cubic InAg2Au [Fm-3m] by WC => mean density of states in a window of roughly ±0.2 eV centred on E_F 0.258 states/eV per atom, average Fermi velocity 13.69 10⁵ m/s
ilmenite FeTiO3, +2% biaxial strain in the (0001) plane by vdW-DF-C09 => mean density of states in a window of roughly ±0.2 eV centred on E_F 0.448 states/eV per atom, spin polarisation of the electronic states near the Fermi level -100 %, maximum atom-resolved spin moment 3.613 μB; vs observed: unstrained FeTiO3 (ilmenite, R-3): ordered moment = 4 μB (for Fe)
hexagonal TiBaTe3 [P6_3/mmc] by r²SCAN => mean density of states in a window of roughly ±0.2 eV centred on E_F 0.394 states/eV per atom
rhombohedral antimony by LDA (remark: doubtful) => mean density of states in a window of roughly ±0.2 eV centred on E_F 0.068 states/eV per atom
trigonal AlGaNAs [P3m1], -1% biaxial strain in the (0001) plane by GGA-PBEsol => mean density of states in a window of roughly ±0.2 eV centred on E_F 0.118 states/eV per atom, strain energy per atom 2.174 meV per atom, mean in-plane stress (negative in compression) -2.018 GPa
monoclinic MoHfTi2C4 [C2/m], -2.4% uniaxial strain along [010] by r²SCAN => mean density of states in a window of roughly ±0.2 eV centred on E_F 0.322 states/eV per atom, strain energy per atom 9.766 meV per atom, uniaxial stress σ (positive in tension) -12.07 GPa
orthorhombic ZnNi2Mn [Pmmm] by GGA-PBE => mean density of states in a window of roughly ±0.2 eV centred on E_F 0.444 states/eV per atom, average Fermi velocity 4.496 10⁵ m/s, spin polarisation of the electronic states near the Fermi level 4.78 %, maximum atom-resolved spin moment 3.311 μB
orthorhombic ZnTi3 [Pmm2] by GGA-PBEsol => mean density of states in a window of roughly ±0.2 eV centred on E_F 1.036 states/eV per atom, average Fermi velocity 1.519 10⁵ m/s
Ni3Si [Pm-3m], +2.4% biaxial strain in the (111) plane by r²SCAN (remark: doubtful) => mean density of states in a window of roughly ±0.2 eV centred on E_F 0.440 states/eV per atom
cubic AlTi3B [Pm-3m], -3.6% uniaxial strain along [110] by GGA-PBE => mean density of states in a window of roughly ±0.2 eV centred on E_F 0.610 states/eV per atom, strain energy per atom 14.95 meV per atom, uniaxial stress σ (positive in tension) -8.616 GPa
orthorhombic VNbN2 [Pmm2] by LDA (VWN) => mean density of states in a window of roughly ±0.2 eV centred on E_F 0.143 states/eV per atom
cubic CdLi3 [Fm-3m] by revPBE+D3(BJ) => mean density of states in a window of roughly ±0.2 eV centred on E_F 0.418 states/eV per atom, average Fermi velocity 8.088 10⁵ m/s, G_Hill 11.00 GPa, Hill Young's modulus E_H 29.19 GPa, stiffness matrix element C11 31.93 GPa, stiffness matrix element C12 26.02 GPa
tetragonal titanium monofluoride [P4_2/mmc], at 10 GPa by LDA => mean density of states in a window of roughly ±0.2 eV centred on E_F 0.991 states/eV per atom
orthorhombic Ge2SiC [Pmm2] by r²SCAN => mean density of states in a window of roughly ±0.2 eV centred on E_F 0.208 states/eV per atom, average Fermi velocity 9.471 10⁵ m/s
tetragonal MnTiBa2Sb4 [I-4m2], +2.25% shear strain between [110] and [001] by AM05 (remark: doubtful) => mean density of states in a window of roughly ±0.2 eV centred on E_F 0.534 states/eV per atom, spin polarisation of the electronic states near the Fermi level -79.93 %, maximum atom-resolved spin moment 3.589 μB
cubic Li2Ca [Fd-3m], at 1.5 GPa by GGA-PBE => mean density of states in a window of roughly ±0.2 eV centred on E_F 0.806 states/eV per atom